Calculated properties

## AlSb in F-43m
DFT-PBEsol results
hole mass (harmonic mean over directions): 0.176 m_e
observed: hole mass = 0.4 m_e (zincblende, 300 K)